| Compound | Symmetry | Case | Method | Remark | Result |
|---|---|---|---|---|---|
| VSi2 | P6222 | randomly placed Si vacancies, 5.8 per 100 lattice sites, or 9% of the Si sites, atoms at rest, averaged over directions | r2SCAN + Kubo-Greenwood on PBEsol geometries | not checked against measurements; the host has few or slow carriers, so it may be off severalfold | residual electrical resistivity 169 μΩ·cm; concentration-normalised residual resistivity of the defects 29 μΩ cm per % of sites |
| fluorinated β-Ga2O3(010) with 11.6 F/nm² | - | ligand transfer F* + NbCl5 → Cl* + NbFCl4, which hands Cl to a top Ga atom (originally bonded to 3 F and 2 O), cell area 1.37 nm² | HSE06-D3(BJ)//r2SCAN+rVV10 | not checked against measurements; the surface is metastable, as it has a lower form | adsorption energy of the unreacted molecule (negative = exothermic) -1.97 eV; energy of the adsorbed products relative to the separated reactants, before desorption -1.53 eV |
| intermediate complex in the ligand exchange MoF6 + AlI3 → MoF5I + AlFI2 in the gas phase | - | singlet, with both the reactant and the product bonds | ωB97X-D3(BJ) | - | Al–F separation for the bond created by the reaction 1.76 angstrom; MBO(Al–F) for the bond formed during the reaction 0.68 |
| sphalerite-type GaN with Mg and Nb occupying 8.33% and 4.17% of the cation sublattice, respectively | - | zero external stress, random alloy modelled by one Ga42Mg4Nb2N48 SQS | r2SCAN+rVV10 | - | effective coordination of Ga atoms 3.9; mean bond length at Ga sites 1.946 angstrom; effective coordination of Nb atoms 4.0; mean bond length at Nb sites 1.948 angstrom; effective coordination of Mg atoms 4.0; mean bond length at Mg sites 2.039 angstrom |
| 3C-SiC | F-43m | interstitial Al, charge state +3, free-carrier scattering neglected, defect concentration 1 × 10²⁰ cm⁻³, T = 300 K, RTA | HSE06 (partly with r2SCAN force constants) + T-matrix and Boltzmann transport | the same calculation in r2SCAN missed its lab check on dopants that give free carriers; the defect's scattering is probably a little low; may not be converged in the phonon mesh | frequency up to which the spectral thermal conductivity integrates to 50% of κ_lat 3.4 THz; phonon MFP at 50% thermal conductivity accumulation 1000 nm |
| the aqueous cleavage of the Si-O bond of SiF3-OH by OH⁻ | - | 3 further explicit waters, etchant at 1 mol/L, associative path | r2SCAN-D4/SMD//B3LYP-D4 | this method missed its lab check | maximum Gibbs energy rise from the reactants or any minimum to a later transition state at 25 °C 55.1 kJ mol⁻¹; log10(k_Eyring/s⁻¹) per bond at 25 °C with 1 mol/L etchant 3.1 |
| bare Si(100), with buckled dimers (p(2×2)) | - | one impact of a neutral 50 eV Ar atom, incident along the normal, aimed at a point 0.1 Å from the middle of the widest gap between the top atoms, on a line that passes 2.00 Å from Si 1.4 Å below the top and 0.10 Å from Si 2.7 Å below the top, slab at 0 K, depths below the host's highest atom, negative above it | r2SCAN molecular dynamics | one trajectory, not a mean | increase in potential energy at t = 26.6 fs 24.20 eV; increase in potential energy at t = 29.8 fs 15.35 eV; increase in potential energy at t = 177.4 fs 14.43 eV; increase in potential energy at t = 345.4 fs 12.62 eV; increase in potential energy at t = 495.4 fs 11.12 eV; increase in potential energy at t = 609.4 fs 10.42 eV |
| a-InGaZnO (In:Ga:Zn = 1:4:1) with one O atom replaced by F | - | on a threefold O site with Ga (1.82, 1.83 Å) and Zn (2.02 Å) neighbors in the defect-free host, Fermi energy at the conduction band edge, with respect to ½F2 and ½O2 | HISS | a learned potential made the glass; not checked against measurements; one site in one model; the ion has left its site, so it's more like an interstitial near a neutral vacancy | E_f (q = -1) 0.39 eV |
| surface step RhCl(PF3)2* + AlI2* → Rh(PF3)2* + AlClI2* on the Al/Rh-terminated (110) face of RhAl | - | - | harmonic transition-state theory on rev-vdW-DF2 | this method missed its lab check on barriers; a pose with a barely broken bond is lower; only an estimate, as no saddle converged | log10(k_rev/s⁻¹) at 300 °C, per site at unit coverages 5.2 |
| layered hexagonal (held flat) AlN with Gd on 16.7% of the cation sites | - | clamped to the wurtzite phase's (0001) plane at +1% biaxial strain, one quasi-random Al40Gd8N48 cell | DFT-PBEsol | not checked against measurements | lattice parameter a 3.266 angstrom; lattice parameter c 4.642 angstrom |
| bare Ir(111) | - | surface Ir atom (bonded to 9 Ir, and to N and Ta of the adsorbate; 0.2 Å above the adsorbate-free surface's top heavy atom) beside intact adsorbed Ta(NMe2)5, coverage 0.98 per nm² | r2SCAN on r2SCAN+rVV10 geometries | partly dissociated, with a bond stretched by over 18% | ground-state q_Bader(Ir) -0.01 e; Bader atomic charge q(Ir) in the core-hole final state, hole charge counted -0.15 e |
| amorphous ternary oxide containing indium and gallium in a mole ratio of 3 to 1 | - | O atom (neighbours In at 2.12 Å (which has 5 O), In at 2.15 Å (5 O), In at 2.20 Å (5 O), In at 2.27 Å (6 O)), defect-free, melt-quenched sample 4, broadened by 1 eV, energy scale aligned to the experimental peak of ZnO | LAK with a full core hole on r2SCAN geometries | such values missed their lab check; a learned potential made the glass | leading-edge position of the O K-edge XAS at σ_abs = 0.25 Mb 531.72 eV; O K-edge XAS centroid (528–548 eV) 538.19 eV; O K-edge NEXAFS peak position (1st of 3) 533.1 eV; O K-edge XAS peak position (peak 2 of 3) 535.9 eV; position of the 3rd of 3 oxygen K-edge X-ray absorption peaks 538.8 eV |